Simulation summary

substitutional Cu on the Ru site at the RuAl(110)/Ti(0001) coincidence interface, Γ = 1/1.26 atoms/nm², 10:18 interface supercell, twisted by 5.3°, Ti lattice strained -2.2% and -4.2% / DFT-PBEsol (remark: not checked against measurements; an idealized interface, with no sites tried inside the Ti) / segregation energy at the most stable site, relative to a substitutional site in bulk RuAl (negative = favorable segregation): 0.06 eV
wurtzite AlN co-doped with Ga (12.5% of cation sites) and La (12.5% of cation sites), unstressed, one Al36Ga6La6N48 SQS, uniform polarity inversion across the flat-layer hexagonal state / DFT-r2SCAN (remark: not checked against measurements) / energy barrier for polarization reversal: 314.5 meV per formula unit / energy of the polarization-reversed state with respect to the starting state, for a fixed dopant arrangement: 2.3 meV per formula unit / spontaneous polarization Ps (half the switched charge along c): 125.0 μC/cm2
surface reaction CH2N* → HCN* + H* over θ-CuAl2(101) (Al/Cu termination) / harmonic transition-state theory on rev-vdW-DF2 (remark: this method missed its lab check on barriers) / log10 k_fwd (s⁻¹) at 200 °C: 3.2 / log10 k_fwd (s⁻¹) at 300 °C: 5.0 / log10 k_fwd (s⁻¹) at 400 °C: 6.2 / log10 of the site-normalized backward rate constant in s⁻¹ at unit coverages, 300 °C: 7.3
Si2CN4 (Aea2), Bi on C's site, with chemical potentials relative to the elements of 0 eV for Bi and 0 eV for C / r2SCAN with HSE06 band edges (remark: the host itself is unstable; the chemical potentials are unsure; not converged with the cell's size; not checked against measurements) / energy of formation for net charge -1 with the electron chemical potential at the VBM: 6.71 eV / energy of formation for net charge -2 with the electron chemical potential at the VBM: 11.35 eV / defect formation energy at mid-gap: 3.83 eV